DFT results

At the RPBE ΔSCF on r2SCAN+rVV10 geometries level, a Ru atom (bonded to 4 O, and to Ru of the surface) of intact adsorbed RuO4 on bare Ru(0001) (coverage 0.99 per nm²) (remark: its lab check passed, but had no case like this; partly dissociated, with a bond stretched by over 18%; at best metastable, as a reacted form is lower; less sure for a transition metal in a compound) shows an E_B(Ru 3d5/2) (E_F = 0, calibrated to one experimental line) of 281.19 eV and a ruthenium 3d5/2 core-electron binding energy shift (ΔCEBE) from the same level in the substrate of 1.19 eV.